Simulation summary

PtLaSr2O6 (space group Fm-3m) by r2SCAN meta-GGA → electrons per atom (filled shells, O 2p) 4.9, band centre from the Fermi level (filled shells, O 2p) -2.56 eV
Ni2HfSi2 (space group I4/mmm) by r2SCAN meta-GGA → mean Bader charge (Hf) 1.75 e, mean Bader charge (Ni) -0.64 e, mean Bader charge (Si) -0.24 e
thortveitite-type Cr2P2O7 by r²SCAN+U → bulk modulus 97 GPa
InMgTlBr6 (space group P312) by r²SCAN+rVV10 → volume 32.7 Å³/atom
GaBaON (space group Pca21) by r2SCAN meta-GGA → distance to the next valence band 0.27 eV
Ag4TeO5 (space group I4/m) by r2SCAN meta-GGA → distance to the next valence band 0.18 eV
VHfF6 (space group Fm-3m) by r²SCAN+U → largest spin moment within a sphere 2.27 μB
HfNb2Fe9 (space group R-3m) by r2SCAN meta-GGA (remark: metallic, and in good metals electrons carry most of the heat) → bulk over shear modulus 1.78, longitudinal sound speed 5.77 km/s, transverse sound speed 3.27 km/s, mean sound speed 3.63 km/s, Debye temperature 454 K, minimum lattice thermal conductivity 1.2 W/(m K)
InPt4Eu (space group F-43m) by r2SCAN meta-GGA → mean Bader charge (Eu) 1.43 e, mean Bader charge (Pt) -0.54 e, mean Bader charge (In) 0.73 e
VZr2Si2 (space group P4/mbm) by r2SCAN meta-GGA → largest spin moment within a sphere 1.38 μB, best other order less best altermagnet -61 meV per magnetic atom
Ce2ReAl3 (space group P63/mmc) by r2SCAN meta-GGA → net moment 0.00 μB/atom
SrAuIn2 (space group Cmcm) by r2SCAN meta-GGA → reflectance (450 nm) 61 %, reflectance (550 nm) 58 %, reflectance (633 nm) 55 %, reflectance (650 nm) 55 %